Computed values

CdMnOS [Pmmn], ↑↓↑↓ spin order; WC; net magnetic moment: 0.00 μB per atom
PbPdPt2O6 [Cmmm]; DFT-r2SCAN; lattice constant a: 7.367 Å; lattice constant b: 10.55 Å; lattice constant c: 3.228 Å; density: 10.59 g/cm³; mean distance to the nearest neighbour: 2.063 Å